First-principles data

According to HSE06+D3, C7H4BrNS (P21, no. 4) (remark: doubtful) has a directionally averaged hole effective mass (harmonic mean) of 4.774 mₑ.